Computed values

## intermetallic CaMg2Cu2 (C2/m)
r²SCAN results
bulk modulus B: 46 GPa

## cubic perovskite LaCuO3
r2SCAN+U results
bulk modulus B: 192 GPa

## intermetallic VNiAl (Cmcm)
r²SCAN results
bulk modulus B: 156 GPa

## BaLaZnRuO6 (P1)
r²SCAN results
bulk modulus B: 151 GPa

## η-Mo3Co3C
r²SCAN results
bulk modulus B: 245 GPa

## intermetallic CoSn (P213)
r²SCAN results
bulk modulus B: 129 GPa

## C15 HfZn2 (Fd-3m)
r²SCAN results
bulk modulus B: 122 GPa

## perovskite gadolinium orthogallate
r²SCAN results
bulk modulus B: 196 GPa

## CoBe3 (I4/mmm)
r²SCAN results
bulk modulus B: 163 GPa

## GePN3 (P21)
r²SCAN results
bulk modulus B: 121 GPa

## sodium nickel selenide (Na2NiSe2) (Cmc21)
r²SCAN results
bulk modulus B: 39 GPa

## NaMnSi2O6 (C2/c)
r2SCAN+U results
bulk modulus B: 129 GPa